Simulation summary

## MgZnS2 in Pna21
r²SCAN results
RMS atomic displacement (Mg, a axis, 298 K): 0.108 Å
r.m.s. amplitude of vibration of magnesium parallel to the b axis at 298 K: 0.107 Å
√⟨u_c²⟩ of Mg at 298 K: 0.113 Å
RMS atomic displacement (Zn, a axis, 298 K): 0.107 Å
r.m.s. amplitude of vibration of zinc parallel to the b axis at 298 K: 0.107 Å
√⟨u_c²⟩ of Zn at 298 K: 0.109 Å